When a MgBeTe2(120) slab in Pna2_1 is calculated with DFT-r2SCAN, the surface energy σ is 0.34 J m⁻².